DFT results

r²SCAN predicts that MoPt4Ni3 (space group I4/mmm) (under 6 GPa pressure) has a DOS near EF (about ±0.2 eV) of 1.210 states/eV per atom.
r²SCAN gives TaRh2 (space group Cmmm) (-0.75% biaxial strain in the (100) plane) a DOS near EF (about ±0.2 eV) of 0.441 states/eV per atom, a strain energy per atom of 2.049 meV/atom and a mean biaxial stress (tension positive) of -2.885 GPa.